Relaxed structures from a DFT study of the aqueous oxidation of the Ga-P bond of Ga(OH)2(H2O)-PH2 (a cluster model of GaP) by HO2⁻; 3 further explicit waters, multistep oxidation

They can include metastable forms and fragments. Learned potentials proposed many of the starting structures.

The products' complex (1 Ga, 13 H, 8 O and 1 P atoms, charge -1, singlet), relaxed in B3LYP-D4 in a continuum of water:
23
pbc="F F F"
O 1.225 -2.475 -0.324
Ga 0.164 -1.048 0.168
O 0.969 0.046 1.435
O 3.056 1.471 0.551
P -2.678 -2.425 0.245
O -1.476 -1.569 0.94
O -0.195 -0.035 -1.363
O -2.089 0.978 1.979
O -1.508 2.167 -0.507
O 2.077 1.362 -2.085
H 1.428 -3.046 0.432
H 0.296 0.602 1.861
H 3.84 0.924 0.707
H 2.294 0.94 0.917
H -1.977 -3.553 -0.287
H -2.779 -1.82 -1.049
H 1.255 0.849 -1.901
H -1.987 0.039 1.713
H -1.91 1.468 1.145
H -0.832 2.859 -0.445
H -1.03 1.379 -0.879
H 2.504 1.43 -1.202
H -0.649 -0.544 -2.052

The reactants' complex (1 Ga, 13 H, 8 O and 1 P atoms, charge -1, singlet), relaxed in B3LYP-D4 in a continuum of water:
23
pbc="F F F"
O 1.756 0.958 -0.361
Ga -0.051 1.505 -0.396
O -1.003 0.056 -1.181
O -2.402 -1.69 0.301
P -0.582 3.542 -1.451
O 1.664 -1.946 1.159
O 2.536 -0.815 1.378
O -0.563 -1.078 2.3
O -0.39 1.461 1.455
O 0.722 -2.074 -1.513
H 0.097 -1.311 -1.478
H -1.481 0.334 -1.977
H 2.077 0.735 -1.247
H -2.249 -2.555 -0.106
H 0.591 4.214 -1.01
H -0.023 3.167 -2.704
H 2.229 -0.146 0.68
H -1.256 -1.418 1.688
H -0.502 -0.113 2.05
H 0.817 -1.667 1.631
H -1.19 1.957 1.682
H -1.918 -1.043 -0.284
H 1.122 -2.072 -0.618
